Crystal & Symmetry & System & Method & Remark & Result \\
\hline
La₆Al₂NO & Fm-3m & -1% isotropic strain within the (110) plane & PBEsol & - & strain energy 2.331 meV/atom; average in-plane normal stress (+ tensile, − compressive) -1.430 GPa \\
lutetium copper phosphide LuCuP₂ & P4/nmm & - & HISS & - & computed band gap E_g 0.00 eV \\
Ga4AlBAs4Sb2 & Cm & - & PBEsol & - & average electron effective mass 0.05 mₑ \\
Li3Y3Pd2PtSi3 & Cm & Cm order & LDA & doubtful: it includes the strain energy of another functional's geometry & ΔE relative to the Imm2 configuration -0.071 meV/atom \\